Ba1 Fe1 Ni3 O8 (C2/m) | r²SCAN+U | net moment 0.00 μB/atom
Cs1 I6 K1 Sn1 (I4̄) | r²SCAN+rVV10 | net moment 0.00 μB/atom
O4 Pd1 W1 (C2/c) | r2SCAN | net moment 0.00 μB/atom
CaBe2AsP (P-3m1) | r2SCAN | net moment 0.00 μB/atom
Gd1 Li1 O2 (Cmc2₁) | r2SCAN | energy of formation -3.02 eV/atom
Li6 S2 Te1 (I4/mmm) | HSEsol | computed least direct gap 3.33 eV | density 2.50 g/cm³
N1 O1 Ta1 (Pca2₁) | r²SCAN+rVV10 | energy of formation -2.19 eV/atom
As1 Cu1 Fe1 O5 (C2/c) | HSE06 | largest atomic moment 4.06 μB | magnetisation 0.00 T
Ag1 Li2 Sn1 (Fm3̄m) | r2SCAN | net moment 0.00 μB/atom
K1 Ni1 Se1 (P6₃/mmc) | PBEsol | density 4.31 g/cm³ | states at Fermi level 0.79 per eV per atom
Na4Rh8Sn3 (Pm-3m), no spin | r2SCAN | energy of formation 0.00 eV/atom
sulvanite-type Cu₃TaS₄ | r²SCAN+rVV10 | density 5.13 g/cm³ | energy above competing phases -39 meV/atom | cohesive energy 4.83 eV/atom
FeCoRh3Sn (I4/mmm) | r2SCAN | energy of formation -0.24 eV/atom
H1 Rb1 Te2 V2 (P4/mmm) | r²SCAN+rVV10 | lead of parallel spins over the best other order -322 meV per magnetic atom
Cu4 S3 Tl1 (P4/mmm) | HSEsol | energy of formation -0.31 eV/atom
Ac1 P1 S3 Th1 (P2₁/m) | r2SCAN | net moment 0.00 μB/atom